When FeSb2O3Br2 [P-1, No. 2] is calculated with r2SCAN+U+rVV10, the V/N is 20.5 A^3/atom.
We ran DFT-r2SCAN on CaCo2SbN [Cmcm] (remark: With all its spins parallel, the crystal lies 41 meV per spin above this order in r2SCAN, which is far less than in the model. So its spins don't follow the model, and none of these values can be relied on) and found that its mean Co spin magnetic moment including the spin polarization it induces is 1.07 Bohr magnetons.
When ScAl2 [P63/mmc, No. 194] is calculated with DFT-r2SCAN, the occupation n_3d per Sc atom is 1.9, the centre of gravity of the occupied Sc 3d states with respect to the Fermi energy is -1.43 eV, the occupation n_3p per Al atom is 2.4 and the centre of gravity of the occupied Al 3p states with respect to the Fermi energy is -3.43 eV.
When Tm2V2O7 [Fd-3m, No. 227] is calculated with r2SCAN+U, the depth of the opposite-spin VBM below the overall VBM is 1.22 eV and the absolute difference between majority- and minority-spin CBM energies is 1.00 eV.
We ran DFT-r2SCAN on BaAu5Ga2 [Immm, No. 71] and found that its ħω_p (intraband, unscreened) is 4.91 eV, its smallest principal value of unscreened ħω_p is 4.07 eV, its first (lowest) plasmon energy is 11.13 eV, its −Re(ε)/Im(ε) at a wavelength of 633 nm is 0.50, its solar absorptance of an opaque sample is 33 % and its T_lum (film thickness 10 nm) is 25 %.
We ran r2SCAN+rVV10 on BaAg2Bi2 [I4/mmm, No. 139] and found that its theoretical fundamental gap including spin–orbit effects is 0.00 eV.
When AgCr2S4 [Fd-3m] is calculated with DFT-r2SCAN, the site-resolved magnetic moment (Ag) is -0.11 Bohr magnetons, the site-resolved magnetic moment (Cr) is 2.72 Bohr magnetons and the site-resolved magnetic moment (S) is -0.18 Bohr magnetons.
When Ra2LuNpO6 [Fm-3m, No. 225] is calculated with DFT-r2SCAN, the E_f is -3.41 eV/atom.
When AgAlSn [P21/m, No. 11] is calculated with DFT-r2SCAN, the incompressibility is 67 GPa.
We ran r2SCAN+rVV10 on Cu3GeTe4 [I-42m, No. 121] (remark: metallic, and in good metals electrons carry most of the heat) and found that its Pugh's ratio B/G is 2.82, its vl is 3.81 km s⁻¹, its transverse speed of sound is 1.87 km s⁻¹, its average sound velocity is 2.10 km s⁻¹, its Debye temperature is 211 K and its κL,min is 0.48 W m⁻¹ K⁻¹.
We ran DFT-r2SCAN on Mg3PdAu [Cmcm, No. 63] and found that its average Bader charge of Mg is 1.52 e, its average Bader charge of Pd is -2.14 e and its average Bader charge of Au is -2.43 e.
When BiMnIn2S6 [P-1, No. 2] is calculated with DFT-r2SCAN, the pressure derivative of the band gap is 13.4 meV/GPa, the theoretical band-gap deformation potential dE_g/d ln V is -0.75 eV, the theoretical aV (lowest direct gap) is -0.75 eV, the volume scaling exponent of the magnetic moment is 0.42 and the bulk modulus (K) is 55.6 GPa.
We ran DFT-r2SCAN on SrF3 [P21/m] and found that its 11 component of the elastic stiffness tensor in Voigt notation is 118 GPa, its 12 component of the elastic stiffness tensor in Voigt notation is 50.3 GPa, its 13 component of the elastic stiffness tensor in Voigt notation is 45.4 GPa, its 22 component of the elastic stiffness tensor in Voigt notation is 120 GPa, its 23 component of the elastic stiffness tensor in Voigt notation is 54.3 GPa and its 33 component of the elastic stiffness tensor in Voigt notation is 78.4 GPa.
We ran r2SCAN+U on Sr2CuPdO4 [P4/mmm] and found that its E_f is -1.94 eV/atom.
We ran DFT-r2SCAN on Zr3TiN [Pm-3m, No. 221] and found that its imaginary part of the dielectric constant due to interband transitions at 0.5 eV is 56, its imaginary part of the dielectric constant due to interband transitions at 0.75 eV is 54, its imaginary part of the dielectric constant due to interband transitions at 1 eV is 41, its imaginary part of the dielectric constant due to interband transitions at 1.25 eV is 32, its imaginary part of the dielectric constant due to interband transitions at 1.5 eV is 24 and its imaginary part of the dielectric constant due to interband transitions at 2 eV is 16.
When BaMg3Au2 [P6/mmm, No. 191] is calculated with DFT-r2SCAN, the imaginary part of the dielectric constant due to interband transitions at 3 eV is 4.4 and the imaginary part of the dielectric constant due to interband transitions at 5 eV is 3.6.